AuAl (P21/m), (010) surface, 8.7 Å film
functional: DFT (PBEsol)
remark: doubtful: it includes the strain energy of another functional's geometry
specific surface energy: 1.21 J/m2

Co (001) surface (Fd$\bar{3}$m), 4.3-Å-thick slab
functional: MEAM (force field)
specific surface energy: 2.04 J/m2
experiment: Co (Fm-3m): mean surface energy 2.282 J/m² (high temperature, near melting point)

delafossite CuRhO2 (R-3m), (10-10) surface, 5.3 Å film
functional: DFT (PBEsol)
specific surface energy: 1.67 J/m2

CaF2-type PtAl$_{2}$ (111) surface, 13.6-Å-thick slab
functional: DFT (PBEsol)
specific surface energy: 1.33 J/m2